First-principles data

crystal; system; theory; remark; result
the aqueous oxidation of the Si-Si bond of Si(OH)-Si under the dimer of a nine-atom cage cut from Si(100) and capped with H (a cluster model of silicon) by H2O2; 3 further explicit waters, etchant at 1 mol/L, multistep oxidation; PBE0-D3(BJ)/SMD//B3LYP-D4; this method missed its lab check; "Gibbs free energy of the reactant complex relative to the separated reactants at 25 °C 17.6 kJ mol⁻¹; ΔG‡(TS1) vs. separated reactants (Si–O formation + H transfer, 25 °C) 73.1 kJ mol⁻¹; Gibbs free energy of the intermediate (adduct) relative to the separated reactants at 25 °C 69.2 kJ mol⁻¹; ΔG(TS2) vs. separated reactants (Si–O forming, Si–Si and O–O breaking, 3 H transfers, 25 °C) 77.6 kJ mol⁻¹; G(product complex) − G(separated reactants) at 25 °C -468.4 kJ mol⁻¹"
the aqueous cleavage of the Si-N bond of SiF3-N(SiH3)2 (a cluster model of silicon nitride) by F⁻; 3 further explicit waters, etchant at 1 mol/L, associative path; DLPNO-CCSD(T)/CBS//B3LYP-D4 plus ωB97M-V/SMD solvation; this method missed its lab check; "Gibbs free energy of the reactant complex relative to the separated reactants at 25 °C 41.6 kJ mol⁻¹; free-energy difference at 25 °C (first intermediate, an adduct, minus separated reactants) -24.8 kJ mol⁻¹; Gibbs energy at 25 °C of the second transition state, where the silicon–oxygen bond forms, referenced to infinitely separated reactants -1.5 kJ mol⁻¹; ΔG of the second intermediate vs. separated reactants (adduct, 25 °C) -5.9 kJ mol⁻¹; ΔG(TS3, 3 H transfers) vs. separated reactants at 25 °C 51.6 kJ mol⁻¹; G_rel of the 3rd intermediate (adduct, T = 25 °C, zero at isolated reactants) -20.2 kJ mol⁻¹"
germanium–hydrogen bond cleavage by HF in aqueous media for germanium modeled as a Ge(GeH3)(OH)2–H cluster; 1 M etchant, 3 more waters treated explicitly, associative channel; ωB97M-V/C-PCM//B3LYP-D4; this method missed its lab check; "Gibbs free energy of the reactant complex relative to the separated reactants at 25 °C 21.9 kJ mol⁻¹; Gibbs free energy of the intermediate (adduct) relative to the separated reactants at 25 °C 60.7 kJ mol⁻¹; free energy of the second transition state (Ge–H bond breaking and hydrogen transfer) with respect to the isolated reactants at 25 °C 113.7 kJ mol⁻¹; G(product complex) − G(separated reactants) at 25 °C -19.9 kJ mol⁻¹"
aqueous cleavage of the B-O bond of [B(OH)2F-OSiH3]⁻ (a cluster model of borosilicate glass) by acid hydrolysis with H3O⁺; dissociative route in 1 M etchant with 3 extra explicit solvent waters; ωB97M-V/C-PCM//B3LYP-D4; this method missed its lab check; "Gibbs free energy of the reactant complex relative to the separated reactants at 25 °C -30.4 kJ mol⁻¹; Gibbs energy of the first transition state relative to the separated reactants (B-O breaks, 25 °C) -0.4 kJ/mol; G_INT − ΣG(isolated reactants) at 25 °C for the bond-broken intermediate with the vacated site unoccupied -21.8 kJ mol⁻¹; Gibbs energy at 25 °C of the second transition state, where the boron–oxygen bond forms, referenced to infinitely separated reactants -3.4 kJ mol⁻¹; G(product complex) − G(separated reactants) at 25 °C -14.3 kJ mol⁻¹"
wet-etch step in which HF and H3O⁺ in water jointly break the Si-N bond of the SiCN cluster model Si(CH3)3-NHSiH3; 1 M pre-complexed etchant, +3 explicit H2O, direct reaction, no adduct formed; PBE0-D3(BJ)/SMD//B3LYP-D4; this method missed its lab check; "Gibbs free energy of the reactant complex relative to the separated reactants at 25 °C -9.3 kJ mol⁻¹; ΔG(separated reactants → TS, 25 °C) for concerted Si–F formation, Si–N cleavage and H transfer 26.7 kJ mol⁻¹; G(product complex) − G(separated reactants) at 25 °C -59.5 kJ mol⁻¹"
breaking of the Si-O bond in a cluster model of SiO2, Si(OSiH3)2F-OSiH3, on reaction with NH3 in the aqueous phase; 1 M etchant, 3 more waters treated explicitly, associative channel; LC-ωPBE-D3(BJ)/SMD//B3LYP-D4; this method missed its lab check; "Gibbs free energy of the reactant complex relative to the separated reactants at 25 °C 35.1 kJ mol⁻¹; ΔG‡(TS1) vs. separated reactants (Si–N formation, 25 °C) 59.3 kJ mol⁻¹; free-energy difference at 25 °C (first intermediate, an adduct, minus separated reactants) 24.9 kJ mol⁻¹; Gibbs energy at 25 °C of the second transition state, where the silicon–oxygen bond forms, referenced to infinitely separated reactants 59.3 kJ mol⁻¹; ΔG of the second intermediate vs. separated reactants (adduct, 25 °C) 42.0 kJ mol⁻¹; ΔG(TS3, 3 H transfers) vs. separated reactants at 25 °C 73.0 kJ mol⁻¹"
aqueous cleavage of the Hf-O bond of Hf(OH)3-OZr(OH)3 (a cluster model of doped or mixed HfO2) by H2O2 (keeping its O-O bond); explicit solvation by 3 further H2O, 1 mol dm⁻³ etchant, mechanism in which the metal first coordinates the new ligand; ωB97M-V/SMD//B3LYP-D4; "this method missed its lab check; includes the metal's uptake of water; the metal may hold too few waters; forms with a further bridge, which can be much lower, were left out"; "Gibbs free energy of the reactant complex relative to the separated reactants at 25 °C -40.4 kJ mol⁻¹; ΔG‡(TS1) vs. separated reactants (Hf–O formation, 25 °C) -32.2 kJ mol⁻¹; free-energy difference at 25 °C (first intermediate, with the bond intact and a non-water entering group attached to the metal, minus separated reactants) -65.7 kJ mol⁻¹; Gibbs free energy of the second transition state (H transfer) relative to the separated reactants at 25 °C -65.3 kJ mol⁻¹; Gibbs free energy of the second intermediate (bond intact, new non-water ligand on the metal) relative to the separated reactants at 25 °C -73.4 kJ mol⁻¹; free energy of TS3 with respect to the isolated reactants at 25 °C for Hf–O bond formation with 2 hydrogen transfers -53.6 kJ mol⁻¹"
the aqueous cleavage of the Si-N bond of Si(NHSiH3)(OH)2-NHSiH3 (a cluster model of silicon nitride) by F⁻; 3 further explicit waters, etchant at 1 mol/L, associative path; ωB97M-V/C-PCM//B3LYP-D4; this method missed its lab check; "Gibbs free energy of the reactant complex relative to the separated reactants at 25 °C 16.9 kJ mol⁻¹; ΔG‡(TS1) vs. separated reactants (Si–F formation, 25 °C) 46.5 kJ mol⁻¹; free-energy difference at 25 °C (first intermediate, an adduct, minus separated reactants) 27.4 kJ mol⁻¹; ΔG of the second intermediate vs. separated reactants (adduct, 25 °C) 55.3 kJ mol⁻¹; G_rel of the 3rd TS (Si–N bond scission with H transfer, T = 25 °C, zero at isolated reactants) 67.5 kJ mol⁻¹; G(product complex) − G(separated reactants) at 25 °C 0.9 kJ mol⁻¹"
the aqueous cleavage of the In-O bond of In(OH)2(H2O)-OIn(OH)2(H2O) (a cluster model of In2O3) by NH3; 3 further explicit waters, etchant at 1 mol/L, a path on which the metal first binds the new group; LC-ωPBE-D3(BJ)/SMD//B3LYP-D4; "this method missed its lab check; includes the metal's uptake of water; the metal may hold too few waters; forms with a further bridge, which can be much lower, were left out"; "Gibbs free energy of the reactant complex relative to the separated reactants at 25 °C -33.8 kJ mol⁻¹; ΔG‡(TS1) vs. separated reactants (In–N formation, 25 °C) -7.6 kJ mol⁻¹; free energy at 25 °C of the intermediate with the bond unbroken and a new non-aqua ligand on the metal centre, relative to the isolated reactants -59.0 kJ mol⁻¹; G_rel(TS2) at 25 °C (In–O bond rupture, isolated reactants = 0) -18.1 kJ mol⁻¹; G(product complex) − G(separated reactants) at 25 °C -29.0 kJ mol⁻¹"
the aqueous oxidation of the Ge-Si bond of Ge(SiH3)(OH)2-SiH3 (a cluster model of SiGe) by H2O2; 2 further explicit waters, etchant at 1 mol/L, multistep oxidation; r²SCAN-D4/SMD//B3LYP-D4; this method missed its lab check; "Gibbs free energy of the reactant complex relative to the separated reactants at 25 °C 9.1 kJ mol⁻¹; free energy at 25 °C of the 1st intermediate, before bond scission, taking the separated reactants as zero 67.4 kJ mol⁻¹; Gibbs energy of the second intermediate relative to the separated reactants (with the bond whole, 25 °C) 54.5 kJ/mol; Gibbs energy of the third transition state relative to the separated reactants (Ge-O forms, Ge-Si breaks, O-O breaks and 3 H transfers, 25 °C) 53.9 kJ/mol; G(product complex) − G(separated reactants) at 25 °C -438.6 kJ mol⁻¹"
aqueous cleavage of the Si-Si bond of SiH2(OH)-SiH2BH3⁻ (a cluster model of boron-doped silicon) by F⁻; 1 M etchant, 3 more waters treated explicitly, associative channel; ωB97M-V/SMD//B3LYP-D4; "this method missed its lab check; continuum solvation is poor at so high a charge"; "Gibbs free energy of the reactant complex relative to the separated reactants at 25 °C 30.5 kJ mol⁻¹; ΔG‡(TS1) vs. separated reactants (Si–F formation, 25 °C) 69.7 kJ mol⁻¹; Gibbs free energy of the intermediate (adduct) relative to the separated reactants at 25 °C 53.5 kJ mol⁻¹; free energy of the second transition state (Si–Si bond breaking, 2 hydrogen transfers) with respect to the isolated reactants at 25 °C 126.2 kJ mol⁻¹; G(product complex) − G(separated reactants) at 25 °C -66.7 kJ mol⁻¹"
hydrolysis of the Si–Sn bond in the SiGeSn cluster model SiH3-SnH3 by H2O in aqueous solution; direct reaction in pure water with 3 more waters included explicitly, no intermediate adduct; r²SCAN-D4/SMD//B3LYP-D4; this method missed its lab check; "Gibbs free energy of the reactant complex relative to the separated reactants at 25 °C 21.0 kJ mol⁻¹; free energy of activation for the first step (Si–O bond formation with Si–Sn bond scission and H transfer) measured from the separated reactants at 25 °C 67.0 kJ mol⁻¹; intermediate free energy referenced to the free reactants (bond broken, entering group bonded to the centre, 25 °C) 42.0 kJ mol⁻¹; Gibbs free energy of TS2 (2 H transfers) relative to the separated reactants at 25 °C 55.5 kJ mol⁻¹; G(product complex) − G(separated reactants) at 25 °C -30.0 kJ mol⁻¹"
the aqueous cleavage of the Si-N bond of SiF2-NH in the ring SiF2NH(SiH2NH)2 (a cluster model of silicon nitride) by HF with H3O⁺; 3 further explicit waters, etchant at 1 mol/L, its parts already together, associative path; r²SCAN-D4/SMD//B3LYP-D4; this method missed its lab check; "Gibbs free energy of the reactant complex relative to the separated reactants at 25 °C 28.1 kJ mol⁻¹; free-energy difference at 25 °C (first intermediate, an adduct, minus separated reactants) 10.1 kJ mol⁻¹; Gibbs free energy of TS2 (2 H transfers) relative to the separated reactants at 25 °C 20.0 kJ mol⁻¹; ΔG of the second intermediate vs. separated reactants (adduct, 25 °C) -15.2 kJ mol⁻¹; ΔG(TS3, Si–N cleavage) vs. separated reactants at 25 °C -6.1 kJ mol⁻¹; G(product complex) − G(separated reactants) at 25 °C -83.2 kJ mol⁻¹"
the aqueous cleavage of the Si-N bond of Si(OH)3-N(SiH3)2 (a cluster model of silicon nitride) by water (helped by H3PO4); 3 further explicit waters, etchant at 1 mol/L, associative path; r²SCAN-D4/SMD//B3LYP-D4; this method missed its lab check; "Gibbs free energy of the reactant complex relative to the separated reactants at 25 °C 5.6 kJ mol⁻¹; ΔG‡(TS1) vs. separated reactants (Si–O formation, 25 °C) 73.1 kJ mol⁻¹; free-energy difference at 25 °C (first intermediate, an adduct, minus separated reactants) 47.6 kJ mol⁻¹; ΔG of the second intermediate vs. separated reactants (adduct, 25 °C) 38.0 kJ mol⁻¹; G(product complex) − G(separated reactants) at 25 °C -13.7 kJ mol⁻¹"
Si-Ge bond oxidation in an aqueous medium with ClO⁻ as the oxidant (SiGe represented by a SiH2(GeH3)-GeH3 cluster); stepwise oxidation mechanism, 3 additional explicit waters, etchant concentration 1 mol/L; LC-ωPBE-D3(BJ)/SMD//B3LYP-D4; this method missed its lab check; "Gibbs free energy of the reactant complex relative to the separated reactants at 25 °C 31.6 kJ mol⁻¹; ΔG‡(TS1) vs. separated reactants (Si–O formation, 25 °C) 55.6 kJ mol⁻¹; Gibbs free energy of the intermediate (adduct) relative to the separated reactants at 25 °C 56.0 kJ mol⁻¹; Gibbs energy of the second transition state relative to the separated reactants (Ge-O forms, Si-Ge breaks and O-Cl breaks, 25 °C) 85.2 kJ/mol; G(product complex) − G(separated reactants) at 25 °C -367.3 kJ mol⁻¹"
the aqueous cleavage of the Nb-O bond of NbO(OH)2-ONbO(OH)2 (a cluster model of Nb2O5) by H3PO4; 3 further explicit waters, etchant at 1 mol/L, a path on which the metal first binds the new group; r²SCAN-D4/SMD//B3LYP-D4; "this method missed its lab check; includes the metal's uptake of water; the metal may hold too few waters; forms with a further bridge, which can be much lower, were left out"; "Gibbs free energy of the reactant complex relative to the separated reactants at 25 °C -4.3 kJ mol⁻¹; ΔG‡(TS1) vs. separated reactants (Nb–O formation, 25 °C) 0.3 kJ mol⁻¹; free-energy difference at 25 °C (first intermediate, with the bond intact and a non-water entering group attached to the metal, minus separated reactants) -16.2 kJ mol⁻¹; Gibbs free energy of the second intermediate (bond intact, new non-water ligand on the metal) relative to the separated reactants at 25 °C -52.4 kJ mol⁻¹; ΔG(TS3, 2 H transfers) vs. separated reactants at 25 °C -34.6 kJ mol⁻¹; relative Gibbs energy of IM3 (bond unbroken, new non-aqua ligand on the metal center, separated reactants = 0, 25 °C) -28.1 kJ mol⁻¹"